A surface Al atom (bonded to 3 O and F, and to Cl of the adsorbate; 3.0 Å below the adsorbate-free surface's top heavy atom) beside intact adsorbed TiCl4 on amorphous Al2O3 with 7.2 F per nm² (coverage 0.90 per nm²) was studied in r²SCAN ΔSCF on r²SCAN+rVV10 geometries (remark: its lab check passed, but had no case like this; one small patch, and a learned potential made the glass; the surface is metastable, as it has a lower form; partly dissociated, with a bond stretched by over 18%; a bond of the surface opens), where its core-level Al 2p3/2 binding-energy shift (relative to the substrate's own line) equals -0.02 eV, its initial-state part of the Al 2p3/2 shift (relative to the substrate's own line) equals 0.04 eV and its final-state (screening) part of the Al 2p3/2 shift (relative to the substrate's own line) equals -0.06 eV.